Pt12Cr in Im-3, no. 204 was studied in r2SCAN meta-GGA (remark: not the ground state; doubtful), where its formation energy from the elements equals 0.0 eV/atom.
Nb3Au4 in I4/mmm was studied in MACE-MPA-0 (machine-learned potential), where its formation energy from the elements equals -0.1 eV/atom.
MgBaC2N4 in R-3m, no. 166 was studied in PET-OMat-S (machine-learned potential), where its formation energy from the elements equals -0.6 eV/atom.
CoLi4N2 in Immm, no. 71 was studied in GGA-PBEsol, where its formation energy from the elements equals -0.3 eV/atom.
Ag8Cd in I4/mmm was studied in HSE06 hybrid DFT, where its formation energy from the elements equals 0.0 eV/atom.
Within r2SCAN meta-GGA, Ba3GeS4 in P4/mmm, no. 123 is found to have a formation energy from the elements of -1.7 eV/atom.
Within GGA-PBEsol, Zn5Mg2O7 in Imm2, no. 44 (Imm2 ordered phase, 29% dissimilar pairs) is found to have a formation energy from the elements of -1.8 eV/atom.
Within HSE06 hybrid DFT, ζ-Zn13Mn (remark: doubtful) is found to have a formation energy from the elements of 0.0 eV/atom.
In2AlCu3Y3 in Ama2, no. 40 was studied in r2SCAN meta-GGA, where its formation energy from the elements equals -0.5 eV/atom.
Sb2Ga2P3As in P3m1, no. 156 was studied in PET-OMAD-S (machine-learned potential), where its formation energy from the elements equals 0.0 eV/atom.
Mg2Ge2SbPAs2 in P1, no. 1 was studied in SevenNet-0 (machine-learned potential), where its formation energy from the elements equals -0.2 eV/atom.
Within r2SCAN meta-GGA, Ga2In2STe5 in Cm, no. 8 is found to have a formation energy from the elements of -0.4 eV/atom.
CuAg8 in C2/m, no. 12 was studied in WC (remark: doubtful: it includes the strain energy of another functional's geometry), where its formation energy from the elements equals 0.0 eV/atom.
Al8P7As in Fmm2, no. 42 was studied in PBEsol+D3 (remark: doubtful: it includes the strain energy of another functional's geometry), where its formation energy from the elements equals -0.6 eV/atom.
Ga2ScLuO6 in P-3, no. 147 was studied in GGA-PBEsol, where its formation energy from the elements equals -2.8 eV/atom.
ScTa6Nb2 in P-3m1 was studied in HSE06 hybrid DFT (remark: doubtful: it includes the strain energy of another functional's geometry), where its formation energy from the elements equals 0.1 eV/atom.
Within r2SCAN meta-GGA, Ta2Pt in I4/mcm is found to have a formation energy from the elements of -0.5 eV/atom.
Bi2LaO4I in P4/mmm, no. 123 was studied in HSE06 hybrid DFT (remark: doubtful: it includes the strain energy of another functional's geometry), where its formation energy from the elements equals -2.0 eV/atom.
Within r2SCAN meta-GGA, In2SrBaSb2 in P-3m1, no. 164 is found to have a formation energy from the elements of -0.8 eV/atom.
GaCu2AsSe4 in I-4, no. 82 was studied in r2SCAN meta-GGA, where its formation energy from the elements equals -0.3 eV/atom.
Within mBEEF, Zr3S2Se4 in P3m1, no. 156 (remark: doubtful: it includes the strain energy of another functional's geometry) is found to have a formation energy from the elements of -1.5 eV/atom.
Pt2ZrS2Se4 in P-3m1, no. 164 was studied in rev-vdW-DF2, where its formation energy from the elements equals -0.8 eV/atom.
Ag4RuSc5 in P4/mmm, no. 123 was studied in PET-OMat-S (machine-learned potential), where its formation energy from the elements equals -0.4 eV/atom.
AuAg3O6 in P1, no. 1 was studied in r2SCAN meta-GGA (remark: doubtful: two programs disagree under PBEsol), where its formation energy from the elements equals -0.1 eV/atom.
MoCrIr6 in P4/mmm was studied in GGA-PBEsol, where its formation energy from the elements equals -0.3 eV/atom.
CaZrP2O8 in C2/m was studied in HSE06 hybrid DFT, where its formation energy from the elements equals -3.0 eV/atom.
Within r2SCAN+rVV10, V3Cr3Ge2 in R32 is found to have a formation energy from the elements of -0.2 eV/atom.
Within DFT-LDA, Zn4SSe3 in P3m1, no. 156 (remark: doubtful: it includes the strain energy of another functional's geometry) is found to have a formation energy from the elements of -0.7 eV/atom.
Within r2SCAN meta-GGA, Ga4AlPAs4 in R3m, no. 160 is found to have a formation energy from the elements of -0.5 eV/atom.
ReNiSr2O6 in Fm-3m, no. 225 was studied in GGA-PBEsol, where its formation energy from the elements equals -2.1 eV/atom.
Within DFT-LDA, Zn3SeTe2 in I-4m2, no. 119 is found to have a formation energy from the elements of -0.3 eV/atom.
Within SCAN, In4N3P in Cc, no. 9 (remark: doubtful: it includes the strain energy of another functional's geometry) is found to have a formation energy from the elements of 0.0 eV/atom.